Calculated properties

HSE gives Ti3MoIr2 in Cmmm (+0.5% biaxial strain in the (001) plane) a volume of 14.9 Å³ per atom. vdW-DF2 predicts that monoclinic HfScZr3 in Cm, #8 (biaxial ε_∥ = +2.4%, (001) plane) has a volume of 24.7 Å³ per atom. DFT-LDA predicts that tetragonal In3LaNi in I-4m2, #119 has a lowest optical phonon at the zone centre (negative if imaginary) of -34.83 cm⁻¹. HSE predicts that trigonal ordered In0.5Al1.5NAs in P3m1, #156 has a volume of 17.5 Å³ per atom. HSE gives tetragonal BiScZr in P4/nmm, #129 a volume of 24.2 Å³ per atom. r2SCAN+D3(BJ) predicts that rhombohedral AsSYZn in R-3m, #166 (in the unit cell of YZnPS) has a mean distance to the nearest neighbour of 2.527 Å and a mean distance from the As site to its 4 nearest neighbours of 2.484 Å. HSE predicts that monoclinic GeO8Sc4 in C2/m, #12 has a calculated band gap of 5.18 eV. HSE gives cubic NbOsP in F-43m, #216 an electron effective mass of 0.28 electron masses. DD-RSH-CAM+SOC gives orthorhombic CdMg2Se2Te in Cmc21, #36 (under uniaxial strain of -1% in the [100] direction) a calculated smallest direct gap of 3.151 eV. HSE06+D3 predicts that orthorhombic ordered Si0.5Ge0.5Cl2 in Pmn21, #31 has a lattice constant a of 4.084 Å, a lattice constant b of 6.793 Å, a lattice constant c of 13.14 Å, a density of 2.209 g/cm³, a mean distance to the nearest neighbour of 2.089 Å and a shortest distance from Ge to its first shell of neighbours of 2.145 Å. PBEsol+D3 gives rhombohedral Sb2SeZn in R3m, #160 a bulk modulus of 48 GPa. GGA-PBEsol predicts that cubic KNaPRb in F-43m, #216 has a volume of 27.7 Å³ per atom.